DFT results

At the DFT-r2SCAN level, CaLaGaS4 [P21/m] shows a hole conductivity effective mass (directional harmonic mean) of 0.628 m0.

According to LDA (VWN), SrCa2Te3 [Immm] has a hole conductivity effective mass (directional harmonic mean) of 0.316 m0.

At the DFT-r2SCAN level, BiKSTe [No. 160] (remark: doubtful) shows a hole conductivity effective mass (directional harmonic mean) of 2.178 m0.

According to mBEEF, Ge2O3 [No. 148] has a hole conductivity effective mass (directional harmonic mean) of 0.730 m0.

At the DFT-r2SCAN level, Be2CdSe3 [No. 9] shows a hole conductivity effective mass (directional harmonic mean) of 0.458 m0.

According to GLLB-SC, a sheet of Sn2PtS4Se2 [Cm] (1 layer) has a hole conductivity effective mass (directional harmonic mean) of 0.433 m0.

According to DFT-PBEsol, PtRbO6I [No. 149] (remark: doubtful) has a hole conductivity effective mass (directional harmonic mean) of 6.321 m0.

At the MS0 level, Al4CdAsP3S [No. 6] shows a hole conductivity effective mass (directional harmonic mean) of 0.452 m0 and a median ħω of optical transitions of 5.575 eV.

At the r2SCAN+rVV10 level, K2NaLiAg4I8 [P222] shows a hole conductivity effective mass (directional harmonic mean) of 0.529 m0.

According to DFT-HSE06, SnBe2SiSb4 [No. 82] has a hole conductivity effective mass (directional harmonic mean) of 0.163 m0.

At the SOGGA level, ThCsS2F [No. 11] (remark: doubtful) shows a hole conductivity effective mass (directional harmonic mean) of 1.425 m0.

According to r2SCAN+D3(BJ), kermesite (Sb2OS2) has a hole conductivity effective mass (directional harmonic mean) of 1.035 m0.

At the mBEEF level, CaBi2O4 [R-3m] shows a hole conductivity effective mass (directional harmonic mean) of 1.366 m0.

According to DFT-PBEsol, Li2ZnHfS4 [P-42m] (remark: doubtful) has a hole conductivity effective mass (directional harmonic mean) of 1.287 m0.

According to r2SCAN+D4, GaAlSiO5 [No. 36] has a hole conductivity effective mass (directional harmonic mean) of 1.911 m0.

At the r2SCAN+D3(BJ) level, CdV2Br6 [No. 12] (remark: doubtful) shows a hole conductivity effective mass (directional harmonic mean) of 5.129 m0.

According to r2SCAN+D3(BJ), GaBaLiP2 [No. 12] has a hole conductivity effective mass (directional harmonic mean) of 0.357 m0.

According to DFT-PBEsol, AuAgC2N2S2 [No. 9] has a hole conductivity effective mass (directional harmonic mean) of 0.840 m0 and an E_mix (ref. AgCNS and AuCNS, both C2/c) of 1.394 meV/atom.

According to AM05, Zn2Ag3CuSi2S8 [No. 5] (remark: doubtful) has a hole conductivity effective mass (directional harmonic mean) of 1.151 m0.

At the DFT-r2SCAN level, TlRbI2 [No. 160] shows a hole conductivity effective mass (directional harmonic mean) of 1.746 m0.

At the rev-vdW-DF2 level, Ga4Ge4Te3S [No. 6] (remark: doubtful: the gap is so narrow that the bands may be inverted) shows a hole conductivity effective mass (directional harmonic mean) of 0.243 m0.

At the rev-vdW-DF2 level, a sheet of PbAt2 [R-3m] (2 layers) shows a hole conductivity effective mass (directional harmonic mean) of 1.010 m0.

At the DFT-r2SCAN level, Cs2I3BrF2 [No. 107] shows a hole conductivity effective mass (directional harmonic mean) of 1.488 m0 and an E_mix (ref. CsI2F and CsBr2F, both P4/mmm) of -24.39 meV/atom.

At the r2SCAN+rVV10 level, a sheet of W2SeTe3 [P2/m] (4 layers) shows a hole conductivity effective mass (directional harmonic mean) of 1.449 m0.

At the DFT-r2SCAN level, Ga4AlN3As2 [No. 1] (remark: doubtful) shows a hole conductivity effective mass (directional harmonic mean) of 0.323 m0.

According to r2SCAN+rVV10+SOC, CdPb2SeTe2 [No. 156] has a hole conductivity effective mass (directional harmonic mean) of 0.292 m0.

At the DFT-r2SCAN level, Al2K2Se3S [No. 1] shows a hole conductivity effective mass (directional harmonic mean) of 1.458 m0, a median ħω of optical transitions of 7.060 eV and an E_mix (ref. KAlS2 and KAlSe2, both C2/c) of 1.465 meV/atom.

At the DFT-HSE06 level, AuAgRbCsSSe [No. 1] (remark: doubtful: two programs disagree under PBEsol) shows a hole conductivity effective mass (directional harmonic mean) of 0.885 m0.

At the DFT-PBEsol level, Ni4Ti3ZrGe4 [No. 215] shows a hole conductivity effective mass (directional harmonic mean) of 0.805 m0, a shear modulus (VRH average) of 89.28 GPa, a Hill-averaged Young's modulus of 225.3 GPa, a maximum phonon frequency at Γ (simulation cell) of 296.1 cm^-1, an E_mix (ref. TiNiGe and ZrNiGe, both F-43m) of 15.82 meV/atom and a ν_H of 0.262.

According to sX-LDA, InAl2P3 [Cc] has a hole conductivity effective mass (directional harmonic mean) of 0.290 m0.

At the GFN1-xTB (tight binding) level, W3Se4STe [No. 1] (remark: doubtful: it relaxed to a cell whose proportions differ from the given one's by over 8%) shows a hole conductivity effective mass (directional harmonic mean) of 0.515 m0, a maximum phonon frequency at Γ (simulation cell) of 388.4 cm^-1 and an E_mix (ref. W3S5Te and W3Se5Te, both Cm) of -11.09 meV/atom.

According to TASK, a two-dimensional (2D) nanosheet of HfTeSe4 [No. 12] (1 layer) has a hole conductivity effective mass (directional harmonic mean) of 0.323 m0.